Computed values

r2SCANh run on ScGa2N3 (Immm), on the lattice of ScIn2N3 finished: calculated smallest direct gap = 1.290 eV
r²SCAN run on InAl3AsBi3 (Amm2, no. 38), on the lattice of InAl3AsSb3 finished: lowest optical phonon at the zone centre (negative if imaginary) = 29.98 cm⁻¹
PET-OMat-S (machine-learned potential) run on MoRuRhSi (I4/mmm, no. 139) (remark: doubtful: the cell and its end members may not have kept one structure) finished: energy of mixing from MoRu2Si and MoRh2Si in the P4/mmm structure = -25.28 meV/atom
r²SCAN run on Ag2CuSnS4 (I-4, no. 82) finished: resistivity from phonons at 300 K (in the basal plane) = 57.41 μΩ cm, resistivity from phonons at 300 K (along c) = 60.35 μΩ cm, electron-phonon coupling constant λ = 0.300, electrons' mean free path at 300 K = 5.061 nm
optB86b-vdW run on Cr2Tl (I4/mmm, no. 139) finished: calculated band gap = 0.0 eV
HSE06 run on CaZn2SiAs (I4mm, no. 107) finished: lowest optical phonon at the zone centre (negative if imaginary) = 48.22 cm⁻¹
HISS run on Be4MgSe4Te (Imm2) finished: calculated smallest direct gap = 2.763 eV, hole mass (harmonic mean over directions) = 0.451 m_e
PBEsol run on TiNiCuAl (F-43m), +0.5% biaxial strain in the (001) plane finished: volume = 13 Å³/atom
HSE06 run on BaAgBiTe3 (P2_1/m, no. 11) finished: calculated band gap = 1.3 eV
WC run on inverse perovskite Lu3InN finished: density of states within about 0.2 eV of the Fermi level = 0.366 states/eV per atom
PBEsol run on HfTaAl (Ima2, no. 46) finished: lowest optical phonon at the zone centre (negative if imaginary) = 55.99 cm⁻¹, electron-phonon coupling constant λ = 0.448, electrons' mean free path at 300 K = 4.662 nm
HSE03 run on spinel CdIn2O4 (Fd-3m, no. 227), +2% biaxial strain in the (110) plane finished: calculated smallest direct gap = 2.193 eV
Stillinger-Weber (force field) run on HgZn5S5Se (P3m1) finished: volume = 21 Å³/atom
TM run on PtB (P-3m1, no. 164) finished: formation energy = -0.2 eV/atom
evGW@r2SCAN run on cubic LaAlO3 finished: calculated band gap = 5.7 eV; vs measured: LaAlO3 (amorphous): band gap = 5.6 eV
LDA run on Cs2RbI3 (P-3m1, no. 164) finished: volume = 49 Å³/atom
HSE06 run on Ba3MgN2O (P4/mmm, no. 123) finished: bulk modulus = 59 GPa
MACE-MPA-0 (machine-learned potential) run on rhombohedral BaTiO3, -0.8% biaxial strain in the (11-20) plane finished: energy relative to the unstrained cell = 1.296 meV/atom, mean in-plane stress, positive in tension = -1.958 GPa
PET-OMat-S (machine-learned potential) run on TiNbMoGa (P4mm, no. 99) finished: formation energy = -0.3 eV/atom
r²SCAN run on Ba2AlGa3O8 (P1, no. 1) finished: elastic Debye temperature = 365.6 K
r²SCAN run on RbSrMg4 (F-43m, no. 216), on the lattice of BaSrMg4 finished: electron-phonon coupling constant λ = 0.430, electrons' mean free path at 300 K = 6.718 nm
PET-OMat-S (machine-learned potential) run on BeCd3ZnTe5 (R3m, no. 160) (remark: without LO-TO splitting) finished: highest zone-center phonon frequency = 456 cm-1
r2SCAN+D3(BJ)-ATM run on Ba4Sn3GeO12 (P1, no. 1) finished: mean electronic relative permittivity = 3.335, long-wavelength refractive index (mean over directions) = 1.826
PBEsol run on pyrochlore Lu2Ti2O7, +0.5% uniaxial strain along [001] finished: lowest optical phonon at the zone centre (negative if imaginary) = -32.24 cm⁻¹, mean electronic relative permittivity = 6.093, long-wavelength refractive index (mean over directions) = 2.468, birefringence (extraordinary less ordinary index) = 0.006